Computed values

| Compound | Space group | Case | Functional | Remark | Result |
|---|---|---|---|---|---|
| Cs3K2AuAs2 | R-3m | (11-20) slab, 6.0 Å film | PBEsol | - | surface energy per unit area 0.21 J m⁻² |
| SiAsS | - | neutral As vacancy (V_As) in a sheet, 36-atom cell, from the pure elements | MACE-MPA-0 (machine-learned potential) | doubtful | formation energy E_f 1.25 eV |
| B2 NiMn | Pm-3m | - | LDA | - | density of states N(E) averaged over approximately EF ± 0.4 eV 1.075 states/eV per atom; electron spin polarization in an energy window around EF -16.11 %; highest spin magnetic moment among all atomic sites 3.175 Bohr magnetons |
| ZnInAsTe | R3m | (11-20) slab, 4.3 Å film | HSEsol+SOC | - | calculated band gap Eg 2.35 eV |
| La3Pt4Cd4 | Immm | - | r2SCAN | - | E_f -0.87 eV per atom |
| Sb2AsS2 | C2/m | Be at the As position (Be_As), 1 in 6 | rVV10 | - | density of states N(E) averaged over approximately EF ± 0.4 eV 0.234 states/eV per atom |
| iron disilicide (FeSi2) | Fm-3m | (110) slab, 3.8 Å film | r2SCAN | - | surface energy per unit area 1.58 J m⁻² |
| In7GaTe4Se4 | Pm | S at the Te position (S_Te) (site 1 of 4), 1 in 8 | PET-OMat-S (machine-learned potential) | doubtful: it includes the strain energy of another functional's geometry | ΔE_sub -0.48 eV |
| Ca2HgI4 | R-3m | - | LDA | - | softest optical mode frequency at q = 0 (negative if unstable) 19.54 1/cm |
| La4NiGa3 | Pmm2 | - | SOGGA | - | density of states N(E) averaged over approximately EF ± 0.4 eV 1.044 states/eV per atom |
| Sc2Pd3Sn2 | R3m | (11-20) surface, 6.8 Å film | HSE06 | - | calculated band gap Eg 0.00 eV |
| WPt | Amm2 | - | PBEsol | - | density of states N(E) averaged over approximately EF ± 0.4 eV 0.596 states/eV per atom |
| La4AuBr5 | C2/m | (010) surface, 6.1 Å film | HSE06 | doubtful: it includes the strain energy of another functional's geometry | surface energy per unit area 0.50 J m⁻² |
| PdRuF6 | R-3 | Os substituting for Ru, 1 in 4 | HSE06 | doubtful: the cells may be in different spin or electronic states, so their differences needn't come from the stated change | total spin magnetic moment of the cell 10 Bohr magnetons |
| CoPt4Ni4 | I4/mmm | (100) slab, 11.9 Å film | r2SCAN | - | electron work function 4.75 eV |
| Ca | - | (0001) film, about 13 Å thick | r2SCAN | - | density of states N(E) averaged over approximately EF ± 0.2 eV 1.165 states/eV per atom |
| Ba2Ru7O18 | P-1 | Al at the O position (Al_O) (site 3 of 9), 1 in 18 | HSE06 | doubtful: it includes the strain energy of another functional's geometry | ΔE_sub -1.64 eV |
| Ca2Pt2Ge | Fdd2 | (100) slab, 7.3 Å film | optB88-vdW | - | electron work function 3.60 eV |
| NiAs-type magnesium telluride | - | - | r2SCAN | - | bulk modulus B0 50 GPa |
| TiSn3S4Se4 | C2 | neutral Cu interstitial, 24-atom cell, from the pure elements | r2SCAN | - | formation energy E_f -0.63 eV |
| Zr4Pt2Pd2Al3Ga | Imm2 | - | PET-OMAD-S (machine-learned potential) | - | bulk modulus B0 133 GPa |
| La2Pt6Ga | C2/m | - | PBEsol | - | E_f -0.93 eV per atom |
| CaLaCuSe2Te | Cmcm | neutral Cu-on-Te antisite (Cu_Te), 36-atom cell | HSE06 | - | calculated widest band gap in the vicinity of the Fermi level 1.419 eV; calculated energy separation between the highest filled and lowest empty states 0.000 eV |
| KAgSe | P4/nmm | (100) slab, 17.8 Å film | BLYP | doubtful: it includes the strain energy of another functional's geometry | surface energy per unit area 0.20 J m⁻² |